DFT results

We ran RPBE ΔSCF on r²SCAN+rVV10 geometries on a surface Ir atom (bonded to 9 Ir, and to B of the adsorbate; 0.1 Å above the adsorbate-free surface's top heavy atom; one of 2 alike) beside the adsorbed product of the step BCl3 → BCl2* + Cl* on clean Ir(111) (coverage 0.98 × 10¹⁴ cm⁻²) (remark: its lab check passed, but had no case like this; the product may have lower forms) and found that its core-level Ir 4f7/2 binding energy (from the Fermi level, calibrated to one measured line) is 60.31 eV and its core-level Ir 4f7/2 binding-energy shift (relative to the substrate's own line) is -0.50 eV.